Simulation summary

## Cd3ZnSe2Te2 (P3m1)
PET-OMat-S (machine-learned potential) results
formation energy: -0.53 eV per atom

## cubic PdNiIn₂ (Fm-3m)
DFT-HSE06 results
remark: without LO-TO splitting
highest zone-center phonon frequency: 155 cm⁻¹

## cubic Li₃PS₄ (I-43m)
AM05 results
volume: 17.5 Å³ per atom

## tetragonal Hf₃TiCN₃ (P4/mmm), on the lattice of Hf3ZrCN3
HISS results
density of states within about 0.2 eV of the Fermi level: 0.256 states/eV per atom

## cubic AlAs, at 6 GPa
DFT-PBEsol results
shear modulus (Hill average): 39.09 GPa
Young's modulus (Hill average): 103.4 GPa
elastic constant C11: 130.1 GPa
elastic constant C12: 80.20 GPa
elastic constant C44: 52.86 GPa
experiment: AlAs (F-43m) at ambient pressure: shear modulus 42.4 GPa, Young's modulus 116 GPa; AlAs (cubic, F-43m) at ambient pressure: C44 59.4 GPa (298 K); AlAs (zinc blende, F-43m) at ambient pressure: C11 119.3 GPa (300 K); AlAs (zincblende, F-43m) at ambient pressure: C12 57.5 GPa

## cubic Co₃Ni (Pm-3m), at 3 GPa
DFT-HSE06 results
net magnetic moment: 1.54 μB per atom

## SrTiF5 (C2/c), at 6 GPa
DFT-HSE06 results
remark: without LO-TO splitting
highest zone-center phonon frequency: 605 cm⁻¹

## Ta2W2Mo (I4mm), +3% uniaxial strain along [100]
DFT-r2SCAN results
lattice constant c: 15.96 Å
density: 16.36 g/cm³
mean distance to the nearest neighbour: 2.769 Å
shortest distance from W to its first shell of neighbours: 2.738 Å
longest distance from W to its first shell of neighbours: 3.302 Å
mean transverse strain: -0.834 %